Simulation summary

crystal & symmetry & system & functional & remark & result & measured \\
\hline
Al4CrRu5 & P4/mmm, #123 & (110) slab, 4.2 Å film & SevenNet-l3i5 (machine-learned potential) & - & surface energy 2.1 J/m2 & - \\
magnesium orthovanadate (Mg3V2O8) & R-3m, #166 & point defect S_O (3-fold site), 1 in 32 & PBEsol & - & substitution energy 3.5 eV & - \\
PtSe3TeV & - & point defect I_Se (site 3 of 3) in a sheet, 8.33% I & r2SCAN & - & density of states within about 0.4 eV of the Fermi level 0.236 states/eV per atom; spin polarisation near the Fermi level 37.32 %; net spin moment of the cell 4.877 μB; largest spin moment on one atom 1.357 μB & - \\
Al4GeN6Zn & Cm, #8 & point defect C_N (site 4 of 4), 1 in 18 & HSE06 & - & lattice constant a 5.454 Å; lattice constant b 9.446 Å; lattice constant c 5.040 Å; mean distance from the doped site to its 4 nearest neighbours 2.001 Å; change in volume per atom 0.894 % & - \\
Mo3Pd2N & P4132 & (001) surface, 10.2 Å film & r²SCAN+SOC & - & density of states within about 0.2 eV of the Fermi level 0.603 states/eV per atom & - \\
S2Se2VW & P1, #1 & - & HSE06+D3(BJ) & doubtful: the cell's symmetry or starting geometry may have kept it from a lower structure & density of states within about 0.4 eV of the Fermi level 0.336 states/eV per atom & - \\
Ag6Al4Y & P-6m2, #187 & - & MS0 & - & density of states within about 0.4 eV of the Fermi level 0.328 states/eV per atom & - \\
IrRh3 & - & (111) surface slab, about 11 Å thick & LDA & - & density of states within about 0.2 eV of the Fermi level 1.440 states/eV per atom & - \\
K2SiH6 & Fm-3m & neutral Si vacancy, 36-atom cell, from the pure elements & BLYP & - & defect formation energy 1.8 eV & - \\
I5Na4Rb & C2/m, #12 & point defect I_Na[0] (site 1 of 2), 30-atom cell, from the pure elements & HSE06 & doubtful: it includes the strain energy of another functional's geometry & defect formation energy 3.2 eV & - \\
Cl6PdTl2 & Fm-3m, #225 & (110) slab, 13.7 Å film & HSE06 & - & calculated band gap 2.4 eV & - \\
AuGa3Sc4 & P4/mmm, #123 & point defect Sc_Ga[0] (site 1 of 2), 32-atom cell & r²SCAN+rVV10 & - & density of states within about 0.4 eV of the Fermi level 0.722 states/eV per atom & - \\
B3N2P & C222, #21 & point defect Vac_P[0], 72-atom cell & TASK & - & net spin moment of the cell 0.991 μB; largest spin moment on one atom 0.185 μB & - \\
C5Hf2WZr2 & R3m, #160 & point defect Mo_Hf (site 2 of 2), 1 in 6 & mBEEF & doubtful: it includes the strain energy of another functional's geometry & substitution energy 2.3 eV & - \\
BiO6Pb2Ru & - & (001) surface slab, about 8 Å thick (on the ordered crystal's own axes) & PBEsol & not the ground state & net moment 0.3 μB/atom & - \\
BNbW & Cmcm, #63 & (100) slab, 4.9 Å film & HSE06 & doubtful: it includes the strain energy of another functional's geometry & surface energy 4.4 J/m2 & - \\
BiI2O2Y & P4mm, #99 & - & r²SCAN+D3(BJ) & - & volume 24 Å³/atom & - \\
Ga4Ir5Nb & P4/mmm, #123 & (110) slab, 4.2 Å film & PBEsol & - & work function 5.0 eV & - \\
Ga4ScTi2 & I4/mmm, #139 & (101) slab, 12.5 Å film & HSE06 & - & work function 4.5 eV & - \\
zinc telluride (ZnTe) & P4_2/mnm, #136 & (100) slab, 7.4 Å film & LDA & - & electron affinity 4.8 eV & ZnTe (cubic, F-43m): electron affinity = 3.53 eV (298 K) \\
CdHgMg2Te4 & P3m1, #156 & - & PBEsol & - & calculated smallest direct gap 0.567 eV & - \\
spinel nickel germanate & - & point defect In_Ni, 1 in 8 & r²SCAN+rVV10 & doubtful: the moment doesn't fit the electron count, so bands are partly filled on this k-mesh & net spin moment of the cell 13.29 μB; largest spin moment on one atom 1.663 μB & - \\
YZnSn & P63/mmc & Bi substituting for Sn, 1 in 12 & LDA & - & density of states within about 0.4 eV of the Fermi level 0.248 states/eV per atom & - \\
chalcopyrite magnesium silicon arsenide & - & point defect Pt_Si, 1 in 16 & r2SCAN & - & net spin moment of the cell 2 μB; largest spin moment on one atom 0.436 μB & - \\